Calculated properties

| formula | symmetry | system | theory | remark | result |
|---|---|---|---|---|---|
| Au1 Mo1 V2 | P4/mmm | - | rev-vdW-DF2 | - | mean density of states in a window of roughly ±0.4 eV centred on E_F 1.116 states/eV per atom |
| Pt2SSe3 | Cm | sheet, 1 layer | r2SCAN meta-GGA | - | calculated energy gap 1.57 eV |
| Mo1 Ni5 | P-62m | - | mBEEF | doubtful: it includes the strain energy of another functional's geometry | ΔE_f 0.01 eV/atom |
| CrIr3 | Pm-3m | - | PBEsol+DMFT | - | calculated energy gap 0.00 eV |